- Co(CH$_{3}$CH(CH$_{3}$)NC(CH$_{2}$)NCH(CH$_{3}$)CH$_{3}$) on the Co/Si-terminated CoSi$_{2}$(110) surface: rev-vdW-DF2 closest Co(ads)–Si(surf) contact 2.23 Å, shortest Co_ads–Co_surf distance 2.54 Å, closest N(ads)–Si(surf) contact 1.78 Å, closest N(ads)–Co(surf) contact 2.16 Å, longest Co-C bond length in the adsorbate 2.09 Å, longest carbon-carbon bond length in the adsorbate 1.53 Å